At the harmonic transition-state theory on RPBE//rev-vdW-DF2 level, the reaction RuCp2* → Ru(cyclo[CCHCHCHCH])(Cp)* + H* on Al-terminated RuAl(100) precovered with 22.3 Ru per nm² (1.61 nm² cell) (remark: it may split as it lands; the barrier may be far too high, as the path may not begin at the reactant's lowest pose; the program warned about an electronic state; the search may have missed a lower arrangement of the layer; may be too fast, as any rise to the separated fragments isn't counted) shows a log10(k_1/s⁻¹), forward step, T = 200 °C of -0.4, a log10(k_1/s⁻¹), forward step, T = 300 °C of 1.9 and a log10(k_1/s⁻¹), forward step, T = 400 °C of 3.5.

At the harmonic transition-state theory on r²SCAN+rVV10//rev-vdW-DF2 level, CH2C(C)C(CH2)O* dissociation into CH2CO* and CH2CC* on Ru(10-11) (remark: the same calculation in rev-vdW-DF2 missed its lab check on barriers) shows a log10(k_1/s⁻¹), forward step, T = 200 °C of 6.2, a log10(k_1/s⁻¹), forward step, T = 300 °C of 7.6, a log10(k_1/s⁻¹), forward step, T = 400 °C of 8.5 and a common logarithm of the rate constant of the back reaction in s⁻¹ per site, at 300 °C and unit coverages of 4.5.

At the harmonic transition-state theory on rev-vdW-DF2 level, the reaction SiH2OC(CH3)(CHC(CH3)(O))* → SiHOC(CH3)(CHC(CH3)(O))* + H* on Ni/Si-terminated NiSi(010) (axes b < a < c) (remark: this method missed its lab check on barriers) shows a log10(k_1/s⁻¹), forward step, T = 200 °C of 12.5, a log10(k_1/s⁻¹), forward step, T = 300 °C of 12.6, a log10(k_1/s⁻¹), forward step, T = 400 °C of 12.8 and a common logarithm of the rate constant of the back reaction in s⁻¹ per site, at 300 °C and unit coverages of 12.1.

According to harmonic transition-state theory on rev-vdW-DF2, the bond scission of adsorbed CH3C(O)CHC(O)CHO that gives CH3C(O)CHC(O)CO* and H* on copper (111) (remark: this method missed its lab check on barriers) has a log10(k_1/s⁻¹), forward step, T = 200 °C of 6.1, a log10(k_1/s⁻¹), forward step, T = 300 °C of 7.5, a log10(k_1/s⁻¹), forward step, T = 400 °C of 8.5 and a common logarithm of the rate constant of the back reaction in s⁻¹ per site, at 300 °C and unit coverages of 9.6.